First-principles data

α-cristobalite SiO₂(101) with 4.9 Q³ silanols/nm², intact adsorbed PEt3, adsorbate coverage of 0.61 per nm² by r2SCAN on r2SCAN+rVV10 geometries => change in vacuum level on adsorption (after minus before) -0.50 eV